Computed values

## rhombohedral ordered Mg0.5Zn0.5Pt2Ga [No. 166]
r2SCAN results
Zn NQCC (absolute value): 3.87 MHz
max. NQR freq. (Zn): 1.16 MHz
principal EFG component Vzz at the Ga site: 1.10 ×10²¹ V/m²
Ga quadrupolar asymmetry parameter ηQ: 0.00
Ga NQCC (absolute value): 4.56 MHz
max. NQR freq. (Ga): 2.28 MHz

## monoclinic CaCrO(PO4) [No. 15]
r2SCAN+U results
Cr NQCC (absolute value): 59.3 MHz
max. NQR freq. (Cr): 29.6 MHz
principal EFG component Vzz at the P site: -0.58 ×10²¹ V/m²
P quadrupolar asymmetry parameter ηQ: 0.91

## rhombohedral MgPtO3 [No. 161]
r2SCAN results
O NQCC (absolute value): 8.88 MHz
max. NQR freq. (O): 2.46 MHz

## monoclinic Sr2CuF7 [No. 15]
r2SCAN results
Cu NQCC (absolute value): 157 MHz
max. NQR freq. (Cu): 78.6 MHz

## C14H15ClN2O2S [P-1]
r2SCAN+rVV10 results
Cl NQCC (absolute value): 68.5 MHz
max. NQR freq. (Cl): 34.3 MHz

## Ni5InSb [P4/mmm]
r2SCAN results
Sb NQCC (absolute value): 41.7 MHz
max. NQR freq. (Sb): 12.5 MHz

## orthorhombic OsOBr2 [No. 71]
r2SCAN+rVV10 results
Br NQCC (absolute value): 333 MHz
max. NQR freq. (Br): 170 MHz

## rhombohedral PrNiO3 [No. 167]
r2SCAN+U results
O NQCC (absolute value): 7.02 MHz
max. NQR freq. (O): 2.11 MHz